Simulation summary

rev-vdW-DF2 gives SiClI3 adsorbed on the Si-terminated TiSi(210) surface (b < c < a) (remark: an adsorbate has partly split; some starts fell apart, so it may be short-lived) a zero-point energy change on adsorption (ΔZPE) of -0.02 eV, an adsorbate net charge from Bader charge analysis of -0.87 e, an adsorbate-induced work function change, one adsorbate per 0.97 nm² of 0.69 eV and a highest unscaled harmonic adsorbate frequency ω_max of 446 1/cm.
rev-vdW-DF2 gives WOBr2 adsorbed on W(110) (remark: some starts fell apart, so it may be short-lived) a zero-point energy change on adsorption (ΔZPE) of 0.02 eV, an adsorbate net charge from Bader charge analysis of -1.41 e, an adsorbate-induced work function change, one adsorbate per 1.14 nm² of -0.21 eV and a highest unscaled harmonic adsorbate frequency ω_max of 480 1/cm.
rev-vdW-DF2 predicts that the cyclo[CH2CH2CH2CHCH] surface species on cobalt (0001) has a zero-point energy change on adsorption (ΔZPE) of -0.04 eV, an adsorbate net charge from Bader charge analysis of -0.37 e, an adsorbate-induced work function change, one adsorbate per 0.85 nm² of -0.99 eV and a highest unscaled harmonic adsorbate frequency ω_max of 2999 1/cm.
rev-vdW-DF2 predicts that chd adsorbed on Al-terminated RuAl(100) (chd: 1,3-cyclohexadiene) has a zero-point energy change on adsorption (ΔZPE) of -0.01 eV, an adsorbate net charge from Bader charge analysis of -1.58 e, an adsorbate-induced work function change, one adsorbate per 1.07 nm² of 0.11 eV and a highest unscaled harmonic adsorbate frequency ω_max of 3046 1/cm.
rev-vdW-DF2 predicts that Al(N(CH3)2)2F/CoAl(110) (Al/Co termination) has a zero-point energy change on adsorption (ΔZPE) of 0.04 eV, an adsorbate net charge from Bader charge analysis of -0.32 e, an adsorbate-induced work function change, one adsorbate per 0.91 nm² of -0.55 eV and a highest unscaled harmonic adsorbate frequency ω_max of 2994 1/cm.
rev-vdW-DF2 gives SiBrI3 adsorbed on Si-terminated hexagonal MoSi2(10-11) a zero-point energy change on adsorption (ΔZPE) of 0.02 eV, an adsorbate net charge from Bader charge analysis of 0.01 e, an adsorbate-induced work function change, one adsorbate per 1.07 nm² of -0.20 eV and a highest unscaled harmonic adsorbate frequency ω_max of 438 1/cm.
rev-vdW-DF2 predicts that adsorbed SiH3N(CH3)2 on Si-terminated NbSi2(10-12) (remark: some starts fell apart, so it may be short-lived) has a zero-point energy change on adsorption (ΔZPE) of 0.03 eV, an adsorbate net charge from Bader charge analysis of -0.71 e, an adsorbate-induced work function change, one adsorbate per 1.53 nm² of -0.78 eV and a highest unscaled harmonic adsorbate frequency ω_max of 3031 1/cm.
rev-vdW-DF2 gives HiPr-amd adsorbed on Si-terminated NiSi2(111) (HiPr-amd: N,N'-diisopropylacetamidine) a zero-point energy change on adsorption (ΔZPE) of 0.07 eV, an adsorbate net charge from Bader charge analysis of -0.11 e, an adsorbate-induced work function change, one adsorbate per 1.54 nm² of -1.39 eV and a highest unscaled harmonic adsorbate frequency ω_max of 3170 1/cm.
rev-vdW-DF2 predicts that Ru(Me-amd)2(CO)2 adsorbed on Ru/Si-terminated CsCl-type RuSi(110) (Me-amd: N,N'-dimethylacetamidinate) has a zero-point energy change on adsorption (ΔZPE) of -0.07 eV, an adsorbate net charge from Bader charge analysis of 0.18 e, an adsorbate-induced work function change, one adsorbate per 1.7 nm² of -0.42 eV and a highest unscaled harmonic adsorbate frequency ω_max of 3049 1/cm.
rev-vdW-DF2 gives surface-bound SiClF3 on PtSi (011) in the b < a < c axis setting, Si-terminated a zero-point energy change on adsorption (ΔZPE) of 0.02 eV, an adsorbate net charge from Bader charge analysis of -0.05 e, an adsorbate-induced work function change, one adsorbate per 1.58 nm² of 0.00 eV and a highest unscaled harmonic adsorbate frequency ω_max of 961 1/cm.
rev-vdW-DF2 gives CH3CCH adsorbed on Mo/N-terminated β-Mo2N(001) a zero-point energy change on adsorption (ΔZPE) of 0 eV, an adsorbate net charge from Bader charge analysis of -0.97 e, an adsorbate-induced work function change, one adsorbate per 1.08 nm² of -0.21 eV and a highest unscaled harmonic adsorbate frequency ω_max of 3016 1/cm.
rev-vdW-DF2 predicts that Ni(iPr-amd)2 adsorbed on Ni-terminated δ-Ni2Si(100) (axes b < a < c) (iPr-amd: N,N'-diisopropylacetamidinate) has a zero-point energy change on adsorption (ΔZPE) of 0.02 eV, an adsorbate net charge from Bader charge analysis of 0.01 e, an adsorbate-induced work function change, one adsorbate per 1.57 nm² of -1.47 eV and a highest unscaled harmonic adsorbate frequency ω_max of 3050 1/cm.
rev-vdW-DF2 predicts that HN(CH3)2 adsorbed on Mo(321) has a zero-point energy change on adsorption (ΔZPE) of 0.06 eV, an adsorbate net charge from Bader charge analysis of 0.01 e, an adsorbate-induced work function change, one adsorbate per 1.11 nm² of -0.80 eV and a highest unscaled harmonic adsorbate frequency ω_max of 3270 1/cm.
rev-vdW-DF2 gives Ta((CH3)3CN)(N(CH3)2)3 adsorbed on Si-terminated TaSi2(10-12) a zero-point energy change on adsorption (ΔZPE) of 0.15 eV, an adsorbate net charge from Bader charge analysis of -0.48 e, an adsorbate-induced work function change, one adsorbate per 2.04 nm² of -1.17 eV and a highest unscaled harmonic adsorbate frequency ω_max of 3103 1/cm.
rev-vdW-DF2 predicts that surface-bound SiBr3N(CH3)2 on silicon-terminated tetragonal WSi2(112) has a zero-point energy change on adsorption (ΔZPE) of 0.03 eV, an adsorbate net charge from Bader charge analysis of -0.03 e, an adsorbate-induced work function change, one adsorbate per 1.24 nm² of -0.76 eV and a highest unscaled harmonic adsorbate frequency ω_max of 3036 1/cm.
rev-vdW-DF2 predicts that H2O adsorbed on Ir(111) has a zero-point energy change on adsorption (ΔZPE) of 0.08 eV, an adsorbate net charge from Bader charge analysis of 0.09 e, an adsorbate-induced work function change, one adsorbate per 1.03 nm² of -0.58 eV and a highest unscaled harmonic adsorbate frequency ω_max of 3607 1/cm.
rev-vdW-DF2 gives adsorbed SiCl3N(CH3)2 on Si-terminated CoSi2(111) a zero-point energy change on adsorption (ΔZPE) of 0.02 eV, an adsorbate net charge from Bader charge analysis of -0.01 e, an adsorbate-induced work function change, one adsorbate per 1.12 nm² of -0.28 eV and a highest unscaled harmonic adsorbate frequency ω_max of 3028 1/cm.
rev-vdW-DF2 predicts that C2H6 adsorbed on N/Ti-terminated TiN(100) has a zero-point energy change on adsorption (ΔZPE) of 0.01 eV, an adsorbate net charge from Bader charge analysis of -0.04 e, an adsorbate-induced work function change, one adsorbate per 1.07 nm² of -0.16 eV and a highest unscaled harmonic adsorbate frequency ω_max of 3014 1/cm.
rev-vdW-DF2 gives NH3 adsorbed on Si-terminated ZrSi2(021) (axes c < a < b) a zero-point energy change on adsorption (ΔZPE) of 0.11 eV, an adsorbate net charge from Bader charge analysis of 0.02 e, an adsorbate-induced work function change, one adsorbate per 0.92 nm² of -0.79 eV and a highest unscaled harmonic adsorbate frequency ω_max of 3429 1/cm.
rev-vdW-DF2 gives C2H2/C49-TiSi2(021) (Si-terminated, a < c < b) a zero-point energy change on adsorption (ΔZPE) of 0.11 eV, an adsorbate net charge from Bader charge analysis of -1.55 e, an adsorbate-induced work function change, one adsorbate per 1.36 nm² of -0.21 eV and a highest unscaled harmonic adsorbate frequency ω_max of 3000 1/cm.
rev-vdW-DF2 gives Al(N(CH3)2)I2 adsorbed on Al-terminated θ-CuAl2(001) a zero-point energy change on adsorption (ΔZPE) of 0.03 eV, an adsorbate-induced work function change, one adsorbate per 1.46 nm² of 0.10 eV and a highest unscaled harmonic adsorbate frequency ω_max of 3024 1/cm.
rev-vdW-DF2 gives CH3CH2CH3(ads) on nitrogen-terminated ε-TaN(10-11) a zero-point energy change on adsorption (ΔZPE) of 0.01 eV, an adsorbate net charge from Bader charge analysis of -0.04 e, an adsorbate-induced work function change, one adsorbate per 1.12 nm² of -0.45 eV and a highest unscaled harmonic adsorbate frequency ω_max of 3030 1/cm.
rev-vdW-DF2 predicts that Al(acac)I2 adsorbed on Al/Ir-terminated IrAl(110) (acac: acetylacetonate) (remark: some starts fell apart, so it may be short-lived) has a zero-point energy change on adsorption (ΔZPE) of -0.02 eV, an adsorbate net charge from Bader charge analysis of -0.74 e, an adsorbate-induced work function change, one adsorbate per 1.79 nm² of -0.30 eV and a highest unscaled harmonic adsorbate frequency ω_max of 3039 1/cm.
rev-vdW-DF2 predicts that adsorbed H2 on Al-terminated Al3Ti(110) has a zero-point energy change on adsorption (ΔZPE) of 0.03 eV, an adsorbate net charge from Bader charge analysis of -0.02 e, an adsorbate-induced work function change, one adsorbate per 1.4 nm² of -0.02 eV and a highest unscaled harmonic adsorbate frequency ω_max of 4261 1/cm.